Calculated properties

TASK on r²SCAN geometries predicts that In2O3 (Ia-3) with Mo on 3.12% of the In sites (9.5×10²⁰ cm⁻³) (periodic array of neutral dopants, site beside 6 O, at the undoped r2SCAN lattice, site symmetry -3, no spin-orbit coupling) (remark: not checked against measurements; another form is close in energy, and other methods may prefer it) has a computed band center of the majority-spin Mo d states within the gap relative to E_VBM of 2.59 eV, a computed lower band edge of the majority-channel Mo d gap level with respect to the VBM of 2.41 eV, a computed majority-spin Mo d gap-level top, E − E_VBM of 2.68 eV, an electron filling of the spin-majority Mo d-derived gap level of 99 % and a PDOS weight on Mo of the majority-spin Mo-d in-gap state of 79 %.